DFT results

diamond cubic elemental silicon, S-O pair (S_Si–Oᵢ), charge +1, spin 1/2, about C1 symmetry, nucleus: Si with 4 Si at 2.35 to 2.36 Å, 5.75 Å from the atom with the most spin; PBEsol on HSE06 geometries; net spin on the atom (in its Voronoi cell): 0.016 electrons